Calculated properties

Calculations on Cu replacing Sc at the Σ11(113)[1-10] symmetric tilt GB of L1_2-Al₃Sc (Sc substitutional site, 1.5 Å off the boundary plane, 1 solute/1.11 nm²) with DFT (r2SCAN) (remark: not checked against measurements) yield a segregation energy from substitutional solution in the Al₃Sc bulk (negative when the solute is bound) of -1.12 eV.